Calculations on N* on Ir(100) with r²SCAN+rVV10//rev-vdW-DF2 (remark: the same calculation in rev-vdW-DF2 missed its lab check) yield a ΔEf [NH3(g)/H2(g) reference] of 0.72 eV.
Calculations on an N atom (in a molecule with no bond to the surface; bonded to 2 H and C; accepting an H bond from O) of intact adsorbed BuNH2 on silylated SiO2 (α-cristobalite, (101) face) with 2.4 –OSi(CH₃)₃ and 2.4 residual OH per nm² (areal coverage of 0.61 per square nanometer) with r²SCAN ΔSCF on r²SCAN+rVV10 geometries (remark: its lab check passed, but had no case like this; one of several forms of this termination) yield a N 1s binding energy (referenced to the vacuum level of the adsorbate-free surface, calibrated to one measured line) of 404.12 eV.
Calculations on substitutional Ru on Si sites at the (131) twin boundary in C54 TiSi2 (1.37 nm⁻² solute, setting a < b < c) with DFT-PBEsol (remark: not checked against measurements) yield a segregation energy relative to the equivalent site in bulk TiSi2 (negative if bound), most stable site of -1.42 eV.
Calculations on the bound F–vacancy pair, with the vacancy on the N site, in Ta4N5 (I4/m) (most stable of the nonequivalent N vacancy sites) with r²SCAN+rVV10 on rescaled r²SCAN geometries (remark: not checked against measurements; includes the vacancy's move to another kind of site) yield a log10 of the vacancy concentration per host atom required to trap 50% of the F at 100 °C of -40.5, a log10 of the vacancy concentration per host atom required to trap 50% of the F at 400 °C of -22.3 and a log10 of the vacancy concentration per host atom required to trap 50% of the F at 800 °C of -14.0.